With PBEsol on HSE06 geometries, we obtain for a substitutional Cu impurity in Ge (at the measured lattice, charge -2, spin 1/2, about Cs symmetry, nucleus: Ge with 4 Ge at 2.44 to 2.46 Å, 6.0 Å from the atom with the most spin) (remark: probably depends on the cell's size; sensitive to the k-mesh; the isotropic part lacks core polarization) a ⁷³Ge isotropic HF parameter a of -4.80 MHz and a ⁷³Ge axial hyperfine parameter b (defined by A∥ = a + 2b) of -0.99 MHz. Calculations on I migration by the interstitial mechanism in TiAl3 (I4/mmm) (at rest I takes a site of Al and pushes that atom out) with r2SCAN meta-GGA (remark: not checked against measurements; the lowest interstitial has a host atom off its site, which may take a high barrier to reach; a lower, broken-up form of the interstitial isn't counted; the small cell strains the saddle, raising its energy; a lower path may have been missed; reaching this path from the most stable site may cost more) yield a migration barrier for 3D diffusion without ZPE correction of 2.39 eV and a 3D migration energy barrier Em with zero-point correction of 2.39 eV. Calculations on an unsupported (0001) nanosheet of 6 cation layers taken from the wurtzite polymorph of GaN (P6_3mc) (2×2 cell (35 Å²), adsorbed ion pairs at 1 per cell, F⁻ on the positive face, H⁺ on the negative face) with r2SCAN+rVV10 (remark: not checked against measurements; the relaxation didn't fully converge; without spin, though a triplet is lower in r2SCAN+rVV10; it may have no barrier to the lower form; only metastable) yield a separation of cation layers 1 and 2 (layer 1 at the face with positive polarization charge) of 2.566 Å, a separation of cation layers 2 and 3 (layer 1 at the face with positive polarization charge) of 2.586 Å, a separation of cation layers 3 and 4 (layer 1 at the face with positive polarization charge) of 2.581 Å, a separation of cation layers 4 and 5 (layer 1 at the face with positive polarization charge) of 2.584 Å and a separation of cation layers 5 and 6 (layer 1 at the face with positive polarization charge) of 2.595 Å. With DFT (PBEsol), we obtain for single-layer NbOI₂-type TaOClI with Cl up and I down (zero-polarization structure, full cell relaxation) (remark: not checked against measurements; it has no polar well) a relative energy vs. the polar state of 0.0 meV per 8-atom cell. Calculations on vanadium (V, which isn't a vacancy) on La's site in hexagonal La2O3 (P-3m1) (net spin 0 μB at charge +2 and 1 μB at charge +1) with DD-r2SCAN yield a trap level Et − Ev (2+/+) of 2.77 eV and a trap depth Ec − Et (2+/+) of 3.26 eV. With rev-vdW-DF2, we obtain for Al(CH₃CH(CH₂)CH₃)2(CH₂CHCH₂) adsorbed at the Al termination of NiAl(100) (remark: this method missed its lab check) a chemisorption or physisorption energy (negative if bound) of -3.05 eV and a formation energy referenced to solid Al and gas-phase CH₄ and H₂ of 5.43 eV. Calculations on a N–Si defect pair (N_C–Si_C) in C (Fd-3m) (charge 0, spin 1/2, about Cs symmetry, nucleus: C with 4 C at 1.53 to 1.55 Å, 2.35 Å from the atom with the most spin) with r2SCAN on HSE06 geometries yield an atomic spin population (Voronoi partitioning) of 0.022 electrons. With LC-ωPBE-D3(BJ)/SMD//B3LYP-D4, we obtain for the F⁻/NH₄⁺-driven aqueous cleavage of the Si-O bond in the SiO_xN_y model cluster Si(NH₂)₂(OH)-OSiH₃ (associative reaction path, 1 M etchant as a preformed complex, 3 added explicit waters) (remark: this method missed its lab check; probably overstates the barrier, as another protonated group would leave first) a ΔG‡(25 °C, largest rise from reactants or any earlier minimum, incl. off-path) of 69.7 kJ/mol and a common logarithm of the transition-state theory (TST) rate per bond per second with 1 molar pre-associated etchant at 25 °C of 0.6.